First-principles data

KAuCdSe2 (P2/c) by r²SCAN → E_form -0.81 eV per atom
intermetallic CoAg₈ (#139) by PBEsol → E_form 0.16 eV per atom
Ba₂CdO₃ (barium cadmium oxide) (#139) by LDA (remark: doubtful: it includes the strain energy of another functional's geometry) → E_form -2.18 eV per atom
CaCu₂SiSe₃Te (#8), 44% unlike-species pairs, Cm ordering by rMS-RPBEl (remark: doubtful: it includes the strain energy of another functional's geometry) → E_form -0.54 eV per atom
Mg2Ga6N (Fm-3m) by PBEsol → E_form 0.12 eV per atom
La₄ScSbSe₂ (#10) by PBEsol → E_form -1.07 eV per atom
intermetallic W₅V₃ (#65) by LDA (remark: doubtful: it includes the strain energy of another functional's geometry) → E_form -0.08 eV per atom
RbCuF6 (R-3) by PBEsol+D3(BJ) → E_form -1.45 eV per atom
SbSe₂ (#12), relaxed from C2 by r2SCAN+D3(BJ) → E_form -0.24 eV per atom
MgGa2GeO6 (R3) by SevenNet-0 (machine-learned potential) → E_form -1.99 eV per atom
GdNaS2 (R-3m) by MS1 (remark: doubtful: it includes the strain energy of another functional's geometry) → E_form -1.95 eV per atom
Ga₂Al₄P₃Sb₃ (#115), 44% unlike-species pairs, P4̄m2 ordering by AM05 → E_form -0.23 eV per atom
RbAlSe2O8 (P-3m1) by HSE06 (remark: doubtful: it includes the strain energy of another functional's geometry) → E_form -1.39 eV per atom
ZrVGe (zirconium vanadium germanide) (#139) by MACE-MPA-0 (machine-learned potential) → E_form -0.66 eV per atom
intermetallic FeGa (#221) by RPA@PBEsol (remark: doubtful: it includes the strain energy of another functional's geometry) → E_form -0.09 eV per atom
CaRhAs (calcium rhodium arsenide) (#131) by TPSS → E_form -0.23 eV per atom
Hf₂Ti₃N₅ (hafnium titanium nitride) (#139) by vdW-DF (remark: doubtful: it includes the strain energy of another functional's geometry) → E_form -1.88 eV per atom
V₂W₄C₃N₃ (#156) by r2SCAN+rVV10 → E_form -0.50 eV per atom
intermetallic TaW₂Ru (#225) by PET-MAD-S 1.6 (machine-learned potential) → E_form 0.10 eV per atom
Cs₂Li₄ReO₆ (cesium lithium rhenium oxide) (#164) by PBEsol → E_form -1.72 eV per atom
Mo₂CrRhN (molybdenum chromium rhodium nitride) (#123) by MACE-MPA-0 (machine-learned potential) → E_form -0.23 eV per atom
As₂OS₂ (#129) by rev-vdW-DF2 (remark: doubtful: it includes the strain energy of another functional's geometry) → E_form -0.43 eV per atom
intermetallic VFeCoRh (#47) by PET-OMat-S (machine-learned potential) → E_form -0.21 eV per atom
intermetallic TaTiCo₄Al₂ (#123) by OFR2 → E_form -0.58 eV per atom